Simulation summary

Rh3ReW2 in Pmma by r²SCAN → formation energy from the elements -0.2 eV per atom